Simulation summary

- diamond cubic Si [Fd-3m], Zn on Si's site next to Zn on Si's site, charge 0, spin 1, about D3d symmetry, nucleus: Si with 4 Si at 2.36 Å, 4.42 Å from the atom with the most spin, mean of 6 alike: HSE06 (remark: the ground state is unsure; probably depends on the cell's size) site spin magnetisation (Voronoi-cell integration) 0.002 electrons, site-projected net spin of p character (PAW sphere) 0.001 electrons